[HSE06] α-quartz SiO2 [P3_221, No. 154], C–vacancy defect pair (CSi–VO) (remark: some electrons of C_Si–v_O(-3) may be the host's own; C_Si–v_O(-3) may not be converged): ε(2-/3-) − Ev = 7.73 eV, Ec − ε(2-/3-) = 0.05 eV
[HSE06] bixbyite In2O3, O self-interstitial (O_{i}): ε(2+/+) − Ev = 0.60 eV, Ec − ε(2+/+) = 2.00 eV, ε(+/0) − Ev = 0.94 eV, Ec − ε(+/0) = 1.65 eV, ε(0/2-) − Ev = 2.47 eV, Ec − ε(0/2-) = 0.13 eV
[HSE06] ordered AgCd0.5Zn1.5GaS4 [P1, No. 1], Ga vacancy (VGa), 1a site at (0.49, 0.34, 1.0): ε(-/3-) − Ev = 1.96 eV, Ec − ε(-/3-) = 0.70 eV
[HSE06] Cu2MoSe4 [P-42m], Mo vacancy: ε(+/0) − Ev = 0.22 eV, Ec − ε(+/0) = 1.13 eV, ε(0/-) − Ev = 0.87 eV, Ec − ε(0/-) = 0.49 eV
[HSE06] half-Heusler PtDySb, C on the Sb site (CSb) (remark: 4f levels left out): ε(0/-) − Ev = 0.01 eV, Ec − ε(0/-) = 0.76 eV
[r2SCAN] monoclinic ZrO2 [P2_1/c, No. 14], Si–Ta defect pair (SiZr–TaZr): ε(2+/+) − Ev = -0.04 eV, ε(+/-) − Ev = 3.99 eV
[DD-RSH-CAM] NbCu3Se2S2 [Cmm2, No. 35], Nb vacancy (VNb) (remark: further charges may be stable): ε(0/-) − Ev = 1.86 eV, Ec − ε(0/-) = 0.91 eV, ε(-/2-) − Ev = 2.44 eV, Ec − ε(-/2-) = 0.33 eV
[HSE06] kawazulite (Bi2Te2Se), Sn on the Bi site (SnBi) (remark: further charges may be stable): ε(+/-) − Ev = 0.28 eV, Ec − ε(+/-) = 0.42 eV
[HSE06] ordered In0.75Ga0.25N [Cm, No. 8], In vacancy (VIn), 2a site at (0, 0, 0) (remark: further charges may be stable): ε(3+/2+) − Ev = 0.92 eV, Ec − ε(3+/2+) = 0.10 eV, ε(2+/+) − Ev = 0.92 eV, Ec − ε(2+/+) = 0.10 eV, ε(+/0) − Ev = 1.02 eV, Ec − ε(+/0) = 0.00 eV
[r2SCAN+rVV10 with HSE06 band edges] ZrS3 [Cmcm], As on S's site, site 8g at 0.2 0.91 0.25: ε(0/-) − Ev = 1.21 eV, Ec − ε(0/-) = 0.61 eV
[DD-RSH-CAM] zinc-blende AlP, P vacancy (VP) (remark: further charges may be stable): ε(3+/+) − Ev = 0.62 eV, Ec − ε(3+/+) = 1.88 eV, ε(+/0) − Ev = 1.98 eV, Ec − ε(+/0) = 0.52 eV, ε(0/-) − Ev = 1.99 eV, Ec − ε(0/-) = 0.51 eV
[HSE06] β-B2O3 [Cmc21], interstitial H: ε(+/-) − Ev = 5.30 eV, Ec − ε(+/-) = 5.33 eV